DFT results

Crystal  System  Method  Remark  Shortest bond length N-F [Å]  Longest bond length N-F [Å]  Bond length N-Ge (to the surface) [Å]  Height above the adsorbate-free surface's top heavy atom [Å]
Si0.5Ge0.5(100)-(2×1):H with one H per dimer atom  N atom (in F2N; bonded to 2 F, and to Ge of the surface) of reacted NF3 (split into F2N (on Ge) and F (on Si)), coverage 0.82 per nm²  r2SCAN+rVV10  one random arrangement of the alloy; other products may be lower  1.42  1.43  1.98  1.9